Calculated properties

Crystal, Space group, Case, Method, Remark, Isotropic component of the sulfur-33 hyperfine interaction [MHz], ³³S anisotropic hf interaction constant b (A_parallel = a_iso + 2b) [MHz]
diamond cubic Si, Fd-3m, "S on Si's site next to Se on Si's site, charge +1, spin 1/2, about C3v symmetry, nucleus: S with 3 Si at 2.29 Å, part of the defect, 2.29 Å from the atom with the most spin", PBEsol on HSE06 geometries, probably depends on the cell's size; sensitive to the k-mesh; the isotropic part lacks core polarization, 94.8, 0.51
4H-SiC, -, "S substituting for C paired with an O interstitial defect, 4H polytype, charge +1, spin 1/2, on the quasi-cubic site of C, about C1 symmetry, nucleus: S with 4 Si at 2.17 to 2.30 Å, part of the defect, 5.59 Å from the atom with the most spin", r²SCAN on HSE06 geometries, this charge is never the stable one; the isotropic part lacks core polarization, 0.63, 0.14
diamond (C), -, "substitutional S paired with substitutional S, charge +1, spin 1/2, about C2h symmetry, nucleus: S with 3 C at 1.67 to 1.73 Å and 1 S at 1.70 Å, part of the defect and with the most spin, mean of 2 alike", PBEsol on HSE06 geometries, the isotropic part lacks core polarization, -1.02, 7.78
diamond-cubic Ge, No. 227, "substitutional S paired with substitutional Si, at the measured lattice, charge +1, spin 1/2, about Cs symmetry, nucleus: S with 1 Si at 2.26 Å and 2 Ge at 2.45 Å, part of the defect, 2.97 Å from the atom with the most spin", hybrid DFT (HSE06), the isotropic part lacks core polarization, 106, 7.61
α-quartz SiO2, -, "S substituting for O paired with the O self-interstitial, charge -1, spin 1/2, about C1 symmetry, nucleus: S with 1 Si at 2.09 Å and 1 O at 2.40 Å, part of the defect and with the most spin", r²SCAN on HSE06 geometries, this charge is never the stable one; the isotropic part lacks core polarization, 36.7, 74.6